Computed values

CaGa2Al in Pnma was studied in PBEsol, where its bulk modulus equals 57 GPa.
Mg$_4$Rh$_2$SnGe in P-6m2 was studied in PBEsol, where its bulk modulus equals 93 GPa.